Computed values

Q: What does r²SCAN+rVV10 give for GaSnTaO6 (P-1)?
A: The calculated smallest valence-to-conduction band separation at the same k-point is 3.46 eV.

Q: What does HSE06 give for Cs₈CrO₅(N₃)₃F (P1)?
A: The calculated smallest valence-to-conduction band separation at the same k-point is 1.83 eV and the calculated band gap including spin-orbit coupling is 1.80 eV.

Q: What does r²SCAN+rVV10 give for LaBi₃O₆ (Cmcm)?
A: The calculated smallest valence-to-conduction band separation at the same k-point is 2.76 eV.

Q: What does r²SCANh give for ordered Zr₀.₅Ti₀.₅F₃ (Fm3̄m)?
A: The calculated smallest valence-to-conduction band separation at the same k-point is 1.47 eV, the ρ is 3.02 g/cm³ and the E_hull (compound itself excluded from the hull) is 33 meV per atom.

Task: estimate the r²SCAN+U+rVV10 result for Bi₂NiHfO₆ (P2₁/c).
Answer: calculated smallest valence-to-conduction band separation at the same k-point 3.23 eV

Task: estimate the HSE06 result for PbScF₇ (P1̄).
Answer: calculated smallest valence-to-conduction band separation at the same k-point 4.85 eV

Q: What does HSE06 give for ordered Cs₂Te₀.₅S₀.₅ (P4/mmm)?
A: The calculated smallest valence-to-conduction band separation at the same k-point is 2.61 eV.

Task: estimate the HSE06 result for SrLa2Al2CrO9 (I4/mmm).
Answer: calculated smallest valence-to-conduction band separation at the same k-point 2.09 eV, ρ 6.26 g/cm³ and E_hull (compound itself excluded from the hull) 28 meV per atom

Task: estimate the HSE06 result for ordered Cr₂Se₁.₅S₁.₅ (Cmc2₁).
Answer: calculated smallest valence-to-conduction band separation at the same k-point 0.89 eV

Task: estimate the r²SCAN result for AuGeNbO₅ (Pca2₁).
Answer: calculated smallest valence-to-conduction band separation at the same k-point 1.13 eV

Task: estimate the r²SCAN result for PrH3 (Pmmn) (remark: 4f levels left out).
Answer: calculated smallest valence-to-conduction band separation at the same k-point 1.57 eV

Q: What does HSE06 give for InAlSe2 (I4/mcm)?
A: The calculated smallest valence-to-conduction band separation at the same k-point is 0.32 eV and the calculated band gap including spin-orbit coupling is 0.10 eV.